First-principles data

DFT (r2SCAN) run on CsCrSe₂ (112̄0) surface (R3̄m), t_film = 9.6 Å finished: surface formation energy = 0.4 J/m²
vdW-DF3-opt1 run on La₆PtSe₅ (010) surface (C2/m), t_film = 19.1 Å (remark: doubtful: it includes the strain energy of another functional's geometry) finished: surface formation energy = 1.0 J/m²
r²SCAN+D3(BJ)+SOC run on Y₂PtAl (110) surface (P4/mmm), t_film = 5.0 Å finished: surface formation energy = 1.4 J/m²
hybrid DFT (HSE06) run on LaInPo₂ (010) surface (Amm2), t_film = 8.9 Å finished: surface formation energy = 0.5 J/m²
DFT-PBEsol run on MgVN₂ (101̄0) surface (R3̄m), t_film = 5.8 Å finished: surface formation energy = 2.5 J/m²
HISS run on SrCa₄S₅ (100) surface (C2/m), t_film = 11.6 Å (remark: doubtful: it includes the strain energy of another functional's geometry) finished: surface formation energy = 1.3 J/m²
HSEsol run on CaC₆ (101̄0) surface (R3̄m), t_film = 6.2 Å (remark: doubtful: it includes the strain energy of another functional's geometry) finished: surface formation energy = 2.9 J/m²
r²SCAN+rVV10 run on HfNiGe (Pnma), (100) surface, 6.4 Å film (remark: doubtful: it includes the strain energy of another functional's geometry) finished: surface formation energy = 2.6 J/m²
EAM (force field) run on δ-Al3Ni2 (P-3m1), (11-20) surface, 6.0 Å film finished: surface formation energy = 1.6 J/m²
DFT (r2SCAN) run on NbMoCo₄ (101̄0) surface (P3̄m1), t_film = 8.1 Å (remark: doubtful: it includes the strain energy of another functional's geometry) finished: surface formation energy = 2.8 J/m²
MS-B86bl run on CaRuCoSi2 (I-4m2), (100) surface, 12.0 Å film (remark: doubtful: it includes the strain energy of another functional's geometry) finished: surface formation energy = 1.9 J/m²
DFT-PBEsol run on cristobalite SiO₂ (101) surface (P4₁2₁2), t_film = 8.2 Å finished: surface formation energy = 1.0 J/m²; vs measured: SiO2 (amorphous): mean surface energy 0.259 J/m² (296 K, heat of solution)
MACE-MPA-0 (machine-learned potential) run on MoNiB₂ (010) surface (P2₁/m), t_film = 9.1 Å finished: surface formation energy = 3.2 J/m²
hybrid DFT (HSE06) run on MgLa2HfO6 (R-3), (11-20) surface, 5.7 Å film (remark: doubtful: the reference from which the result counts may be unsound) finished: surface formation energy = 1.0 J/m²
MACE-MPA-0 (machine-learned potential) run on KFeAs (P4/nmm), (100) surface, 9.6 Å film finished: surface formation energy = 0.3 J/m²
DFT-PBEsol run on GdGa₂ (112̄0) surface (P6/mmm), t_film = 4.2 Å finished: surface formation energy = 1.4 J/m²
PET-OMat-S (machine-learned potential) run on Nb₂Ru (101̄0) surface (P3̄m1), t_film = 15.6 Å finished: surface formation energy = 2.4 J/m²
r²SCAN+SOC run on Zr₂InN (112̄0) surface (R3̄m), t_film = 6.5 Å (remark: doubtful: it includes the strain energy of another functional's geometry) finished: surface formation energy = 1.7 J/m²
Stillinger-Weber (force field) run on Cd₂STe (010) surface (Pmc2₁), t_film = 7.5 Å finished: surface formation energy = 0.6 J/m²
DFT (r2SCAN) run on SrPdAgSi₂ (100) surface (I4̄m2), t_film = 4.3 Å finished: surface formation energy = 1.0 J/m²
vdW-DF-C09 run on TaMo₁₀ (100) surface (C2/m), t_film = 5.6 Å (remark: doubtful: it includes the strain energy of another functional's geometry) finished: surface formation energy = 3.9 J/m²
MACE-MPA-0 (machine-learned potential) run on Al₂Ge₂O₇ (010) surface (P2₁/c), t_film = 14.4 Å finished: surface formation energy = 1.0 J/m²
DFT (r2SCAN) run on NbMo6 (R-3m), (0001) surface, 6.4 Å film finished: surface formation energy = 3.4 J/m²
BLYP run on Cu₄MnSe₄ (001) surface (I4̄2m), t_film = 11.1 Å (remark: doubtful: it includes the strain energy of another functional's geometry) finished: surface formation energy = 0.4 J/m²